Simulation summary

When YAlC [No. 63] is calculated with r²SCAN with spin–orbit coupling (remark: The undoped crystal's own electrons and holes change the coefficient by 10 μV/K or more up to 10²¹ per cm³ at 300 K, up to 10²¹ at 600 K and up to 10²¹ at 900 K, and the second set's often at heavier doping and lower temperature too. Those values, of which some even have their sign reversed, hang on the overlap, and on giving electrons and holes the same relaxation time. r2SCAN can close a real gap. HSE06 gives these bands no gap), the intrinsic conductivity normalised by the relaxation time τ at 300 K is 160 ×10¹⁸ per Ω m s, the intrinsic conductivity normalised by the relaxation time τ at 600 K is 150 ×10¹⁸ per Ω m s and the intrinsic conductivity normalised by the relaxation time τ at 900 K is 150 ×10¹⁸ per Ω m s. When conduction electrons in Ba2ZrGeO6 [No. 225] is calculated with r²SCAN with spin–orbit coupling, the 600 K Seebeck coefficient when doped to 1e+18 carriers per cubic centimeter is -651 uV/K, the 600 K Seebeck coefficient when doped to 1e+19 carriers per cubic centimeter is -454 uV/K, the 600 K Seebeck coefficient when doped to 1e+20 carriers per cubic centimeter is -269 uV/K and the 600 K Seebeck coefficient when doped to 1e+21 carriers per cubic centimeter is -127 uV/K. When MgNiFe4O8 [C2/m] is calculated with r²SCAN+U, the square root of the a-axis mean-square displacement of Fe at 298 K is 0.064 angstrom, the root-mean-square displacement of iron atoms along b at 298 K is 0.062 angstrom, the 298 K rms displacement ⟨u_c²⟩^(1/2) of iron atoms is 0.065 angstrom, the square root of the a-axis mean-square displacement of O at 298 K is 0.070 angstrom, the root-mean-square displacement of oxygen atoms along b at 298 K is 0.070 angstrom and the 298 K rms displacement ⟨u_c²⟩^(1/2) of oxygen atoms is 0.070 angstrom. When conduction electrons in NaCl-type TbBi is calculated with HSE06, the 600 K Seebeck coefficient when doped to 1e+18 carriers per cubic centimeter is -9 uV/K, the 600 K Seebeck coefficient when doped to 1e+19 carriers per cubic centimeter is -9 uV/K, the 600 K Seebeck coefficient when doped to 1e+20 carriers per cubic centimeter is -10 uV/K and the 600 K Seebeck coefficient when doped to 1e+21 carriers per cubic centimeter is -16 uV/K. We ran r²SCAN+rVV10 and r²SCAN on Th3Sb4 [I-43d] and found that its highest electromechanical coupling k² in the thickness-shear mode is 0.6 %, its highest e31,f under substrate clamping is 0.35 C m⁻² and its highest piezoelectric harvester figure of merit is 0.38 GPa. We ran r²SCAN on La2Fe2S5 [No. 36] and found that its square root of the a-axis mean-square displacement of S at 298 K is 0.096 angstrom, its root-mean-square displacement of sulfur atoms along b at 298 K is 0.091 angstrom and its 298 K rms displacement ⟨u_c²⟩^(1/2) of sulfur atoms is 0.095 angstrom. We ran HSE06 with spin–orbit coupling on mobile holes (h⁺) in barylite-1O (BaBe2Si2O7) (remark: The holes are so heavy that they may hop rather than move in bands, which the calculation assumes) and found that its 300 K Seebeck coefficient when doped to 1e+18 carriers per cubic centimeter is 750 uV/K, its 300 K Seebeck coefficient when doped to 1e+19 carriers per cubic centimeter is 552 uV/K, its 300 K Seebeck coefficient when doped to 1e+20 carriers per cubic centimeter is 354 uV/K and its 300 K Seebeck coefficient when doped to 1e+21 carriers per cubic centimeter is 162 uV/K. We ran r²SCAN on pyrite-type NiSe2 [Pa-3] and found that its 1D u_rms(Ni) at 0 K is 0.044 angstrom and its 1D u_rms(Se) at 0 K is 0.039 angstrom. When mobile holes (h⁺) in ordered CdGe0.5Si0.5As2 [No. 82] is calculated with r²SCAN with spin–orbit coupling (remark: The undoped crystal's own electrons and holes change the coefficient by 10 μV/K or more up to 10¹⁸ per cm³ at 900 K, and the second set's often at heavier doping and lower temperature too. Those values hang on the gap, and on giving electrons and holes the same relaxation time. r2SCAN usually makes a gap too narrow. HSE06 gives these bands a gap of 1.01 eV), the peak relaxation-time-normalized power factor at 300 K is 8.6 ×10¹⁰ W/(m K² s), the peak relaxation-time-normalized power factor at 600 K is 30 ×10¹⁰ W/(m K² s) and the peak relaxation-time-normalized power factor at 900 K is 52 ×10¹⁰ W/(m K² s). We ran r²SCAN+U on MnAlCrO4 [Imma] (at 600 K) and found that its frequency at which the normalised accumulated lattice thermal conductivity reaches 50% is 96 cm^-1 and its frequency at which the normalised accumulated lattice thermal conductivity reaches 90% is 287 cm^-1. When ordered In0.5Al0.5P [No. 115] (T = 600 K) is calculated with r²SCAN, the lattice heat conductivity is 16 W m-1 K-1, the isotopically pure lattice thermal conductivity is 16 W m-1 K-1, the phonon thermal conductivity κph in grains of size 100 nm is 8.0 W m-1 K-1, the phonon thermal diffusivity is 9.2 mm²/s, the ρc_v is 1.74 MJ/(m³ K) and the anharmonic phonon linewidth as a percentage of phonon frequency (weighted by heat capacity) is 1.3. When mobile holes (h⁺) in K2AgSb [No. 63] is calculated with r²SCAN with spin–orbit coupling (remark: The undoped crystal's own electrons and holes change the coefficient by 10 μV/K or more up to 10¹⁸ per cm³ at 900 K, and the second set's often at heavier doping and lower temperature too. Those values hang on the gap, and on giving electrons and holes the same relaxation time. r2SCAN usually makes a gap too narrow. HSE06 gives these bands a gap of 1.67 eV), the 600 K Seebeck coefficient when doped to 1e+18 carriers per cubic centimeter is 752 uV/K, the 600 K Seebeck coefficient when doped to 1e+19 carriers per cubic centimeter is 554 uV/K, the 600 K Seebeck coefficient when doped to 1e+20 carriers per cubic centimeter is 360 uV/K and the 600 K Seebeck coefficient when doped to 1e+21 carriers per cubic centimeter is 182 uV/K. We ran r²SCAN on the Cu 2p core level of stannite Cu2CdSnSe4 [I-42m] (reference: copper, in space group 225) and found that its XPS binding energy referenced to EF is 932.12 eV, its XPS chemical shift is -0.58 eV, its core-level binding energy shift due to initial-state effects is -1.32 eV and its final-state relaxation component of ΔBE is 0.73 eV. When AgInTeSe [No. 9] (T = 300 K) is calculated with r²SCAN+rVV10, the median mean free path of heat carriers is 30 nm, the median group speed of heat-conducting phonon modes is 1.5 km s⁻¹ and the median phonon lifetime (heat-carrying modes) is 18 ps. When mobile holes (h⁺) in Ba3In2O5Te [No. 123] is calculated with HSE06 with spin–orbit coupling, the peak relaxation-time-normalized power factor at 300 K is 13 ×10¹⁰ W/(m K² s), the peak relaxation-time-normalized power factor at 600 K is 27 ×10¹⁰ W/(m K² s) and the peak relaxation-time-normalized power factor at 900 K is 39 ×10¹⁰ W/(m K² s). We ran r²SCAN on SrAg(SeO3)2 [C2/c] (at 600 K) and found that its median group speed of heat-carrying modes in the direction of best heat conduction is 1.6 km s⁻¹ and its median lifetime of the phonons responsible for heat conduction along the easiest heat-flow direction is 2.1 ps.